Simulation summary

InGaAlAs3, (100) film, about 8 Å thick ({100} on the underlying tetragonal axes) / LDA / calculated energy band gap 1.01 eV